DFT results

compound & symmetry & functional & average distance from the Cl site to its 3 nearest neighbors [Å] \\
\hline
CdCl$_6$Mg$_2$ & C2/m & HSE06+D3 & 2.551 \\